First-principles data

Within r2SCAN+rVV10, a Cl atom (bonded to 3 Ti of the surface) of the adsorbed product of the step WCl5 → WCl4* + Cl* on clean Ti(0001) surface (at a coverage of 0.84/nm²) (remark: the product may have lower forms) is found to have a min. Cl-Ti bond length (to surface) of 2.50 Å, a longest Cl–Ti bond length to the surface of 2.51 Å and a Δz above the uppermost heavy atom of the adsorbate-free surface of 1.8 Å.
Within LDA on r2SCAN+rVV10 geometries, an unsupported (111) nanosheet comprising 6 cationic layers of orthorhombic Pca21-ZrO2 (polar axis along c, 1×2 supercell (92 Å²) with 2 OH⁻ adsorbed on the positive surface and 2 H⁺ on the negative, 1 Si substituting for Zr in the positive surface's outermost cation layer) (remark: the same calculation in r2SCAN+rVV10 missed its lab check; includes a lasting rearrangement of the host) is found to have a segregation energy relative to the film center (negative = favorable) of -1.815 eV per Si.